DFT results

W2S3Te (Pm) was studied in rev-vdW-DF2, where its V/N equals 20 Å^3/atom.
tetragonal Zr$_2$SiGeO$_8$ (No. 119) was studied in HISS (remark: without LO-TO splitting), where its highest optical phonon frequency at Γ equals 1008 1/cm.
monoclinic PtAu$_2$ (No. 12) (uniaxially strained by +1.2% along [100]) was studied in EAM (force field), where its elastic strain energy equals 0.643 meV/atom and its uniaxial stress (tension positive) equals 0.931 GPa.
Within DFT-HSE06, hexagonal YLiGa (No. 194) (at 4 GPa) (remark: without LO-TO splitting) is found to have a highest optical phonon frequency at Γ of 442 1/cm.
monoclinic Hf$_2$Ti$_4$CN$_3$ (No. 5) was studied in DFT-r2SCAN, where its density equals 7.989 g/cm³, its mean distance to the closest neighbouring atom equals 2.116 angstrom, its a-axis length equals 5.196 angstrom, its lattice parameter b equals 9.650 angstrom, its lattice parameter c equals 5.195 angstrom and its β (conventional cell) equals 106.0 °.
monoclinic SrYScTe$_4$ (No. 10) (+0.8% (001) biaxial strain) was studied in DFT-r2SCAN, where its elastic strain energy equals 0.992 meV/atom and its ⟨σ$_∥$⟩ (tension positive) equals 0.545 GPa.
Within SevenNet-l3i5 (machine-learned potential), orthorhombic MnPtNi$_4$ (No. 65) is found to have a bulk elastic modulus of 169 GPa.
Within HSE06+BSE, monoclinic HfTi$_2$GeO$_8$ (No. 10) is found to have a binding energy of the lowest zero-momentum exciton of 0.411 eV and a refractive index at λ = 589 nm from the Bethe–Salpeter equation of 2.367.
rhombohedral BeCd$_3$TeS$_3$ (No. 160) (with the lattice vectors of BeHg$_3$TeS$_3$) was studied in DFT-HSE06, where its lowest ω$_{opt}$(Γ) (< 0 if imaginary) equals 48.67 1/cm.
Within optPBE-vdW, tetragonal AlAs (No. 136) is found to have a computed smallest direct gap of 1.663 eV. Measurements on AlAs (F-43m) find a smallest direct gap of 3.13 eV (Gamma-Gamma).
Within DFT-r2SCAN, langasite-type Ca$_3$Al$_3$Si$_2$TaO$_{14}$ is found to have a V/N of 12 Å^3/atom.
MgBe3Te4 (P-43m) was studied in DFT (LDA), where its ω$_{max}$(Γ) of the simulation cell equals 491.4 1/cm and its BeTe–MgTe mixing energy (F$\bar{4}$3m endmembers as reference) equals 67.85 meV/atom.
monoclinic Sc$_4$GeSe$_2$Te (No. 10) was studied in MACE-MPA-0 (machine-learned potential) (remark: without LO-TO splitting), where its highest optical phonon frequency at Γ equals 228 1/cm.
Ag3Tl3TeSe5 (Cm) was studied in PET-MAD-S 1.6 (machine-learned potential), where its ΔH$_f$ equals -0.2 eV per atom.
Within DFT-r2SCAN, trigonal AlB$_2$N$_3$ (No. 156) (+2% (11$\bar{2}$0) biaxial strain) is found to have an a-axis length of 2.788 angstrom, a lattice parameter c of 6.898 angstrom, a density of 3.289 g/cm³, a mean distance to the closest neighbouring atom of 1.609 angstrom, a minimum first-shell distance around B of 1.545 angstrom and a first-shell B bond distance (max.) of 1.735 angstrom.
Within DFT-PBEsol, tetragonal Fe$_3$Co$_4$Ge (No. 123) (at 4 GPa) is found to have a density of states within about 0.2 eV of the Fermi energy of 0.782 states/eV per atom, a degree of spin polarisation around E$_F$ of -52.84 % and a maximum spin magnetic moment on a single atom of 2.787 Bohr magnetons.